First-principles data

Compound; Space group; Theory; Electron band mass [m_0]
monoclinic K3Nd2TmSe6; C2/m, monoclinic; r2SCAN+rVV10; 0.54
monoclinic Cs2TaI4Cl2; C2/m, monoclinic; r2SCAN+rVV10; 4.60
triclinic Cu3Fe4(PO4)6; P-1, triclinic; r2SCAN+U; 24.00
monoclinic HoTmO2(OH)2; Pm, monoclinic; DFT-r2SCAN; 0.46
rhombohedral Rb2K3InPb8; R-3m, rhombohedral; DFT-r2SCAN; 0.24
triclinic MnGe3Cl8; P1, triclinic; r2SCAN+U+rVV10; 0.84
tetragonal Ra2LuO3Cl; P4/nmm, tetragonal; DFT-r2SCAN; 0.67
Al2O3; P1; DFT-r2SCAN; 0.47
monoclinic PbBiBS4; P2_1, monoclinic; r2SCAN+rVV10; 0.50
hexagonal Cs4Li2BiSb; P-6m2, hexagonal; r2SCAN+rVV10; 0.20
monoclinic Cu2MnSnTe3S; Cm, monoclinic; r2SCAN+rVV10; 0.22
orthorhombic NaV2O5; Pmn2_1, orthorhombic; r2SCAN+U; 35.00